## amorphous phase of In-Ga-Zn-O with 2:3:1 cation stoichiometry, O atom (of a hydroxyl; neighbours Ga at 2.10 Å (which has 6 O), In at 2.29 Å (6 O), Zn at 2.32 Å (5 O); H at 0.989 Å; 0.99 Å from the defect) at interstitial H (charge +1; as a hydroxyl; nearest metals Ga at 2.5 Å, Zn at 2.6 Å, Zn at 2.8 Å, In at 2.9 Å and In at 2.9 Å)
HSE06 on r²SCAN geometries results
remark: such values missed their lab check; a learned potential made the glass
¹⁷O NMR quadrupolar coupling parameter C_Q: -5.03 MHz
η<sub>Q</sub>: 0.34

## amorphous Ga-Zn oxide (Ga:Zn = 1:2), O atom (bonded to 2 Ga and 1 Zn at 1.81 to 1.89 Å), defect-free, quenched sample 7
LAK on r²SCAN geometries results
remark: such values missed their lab check; a learned potential made the glass
¹⁷O NMR quadrupolar coupling parameter C_Q: 4.61 MHz

## amorphous phase of In-Ga-Zn-O with 5:1:3 cation stoichiometry, O atom (bonded to 3 In and 1 Zn; 3.51 Å from the defect) at interstitial H (charge -1; as a hydroxyl; nearest metals Zn at 2.3 Å, Zn at 2.4 Å, In at 2.5 Å, Zn at 2.7 Å and Ga at 2.8 Å)
HSE06 on r²SCAN geometries results
remark: such values missed their lab check; a learned potential made the glass; the structure isn't a minimum in HSE06; it may ionize in a larger cell; metals trap two of the electrons, and in HSE06 such forms are almost never as stable as charge +1; includes a lasting rearrangement of the glass
¹⁷O NMR quadrupolar coupling parameter C_Q: -2.55 MHz

## single Re adatom on bare W-terminated WC(0001), without surface reaction
r²SCAN+rVV10 results
remark: this method missed its lab check
adatom adsorption energy vs. free atom, sign chosen so that positive means bound: 6.27 eV